Calculated properties

| formula | space group | system | functional | remark | work function [eV] |
|---|---|---|---|---|---|
| Ge2MoSi2W | Amm2 | (010) surface plane, 9.3-Å-thick slab | GGA-PBE | - | 4.32 |
| CuO2Sn | I4mm | (100) surface plane, 7.7-Å-thick slab | GGA-PBEsol | - | 4.85 |
| AgCoAl | I4mm | (110) surface, 12.2 Å film | r²SCAN | - | 4.67 |
| NiW3 | Pm-3m | (111) surface plane, 6.7-Å-thick slab | optB88-vdW | - | 5.22 |
| Se4SnZr | P2/m | 2D sheet, 2-layer slab | r²SCAN | - | 6.10 |
| Nb2NiS5 | Cmcm | 2D sheet, 2-layer slab | PBE+D3(BJ) | - | 5.62 |
| tetragonal tin monophosphide | - | (100) surface plane, 7.7-Å-thick slab | GGA-PBE | - | 4.59 |
| Ni3Pd | Pmmm | (110) surface plane, 6.2-Å-thick slab | GGA-PBEsol | - | 5.19 |
| GaCo | - | (110) film, about 12 Å thick, with Ti for the outermost Ga | GGA-PBE | - | 4.62 |
| ordered Zr0.5Ti0.5N | P-6m2 | (11-20) surface plane, 9.1-Å-thick slab | GGA-PBEsol | - | 3.66 |
| CCoMnTe | Pmn21 | (100) surface plane, 7.4-Å-thick slab | GGA-PBEsol | - | 4.41 |
| Ge4Mo2Si2W | C2/m | (001) surface plane, 18.7-Å-thick slab | GGA-PBE | - | 4.41 |
| PdAs2 | I4/mmm | sheet, 3 layers | DFT-LDA | - | 4.82 |
| aluminium nitride | - | point defect Si_{Al} in a sheet, site fraction 1/16 | WC | doubtful: the k-mesh, or the interpolation on it, may be too coarse | 1.75 |
| TaW | Cmmm | (010) surface, 9.2 Å film | WC | - | 4.84 |
| SSeTi | - | point defect As_{S} in a sheet, site fraction 1/12 | GGA-PBEsol | - | 5.58 |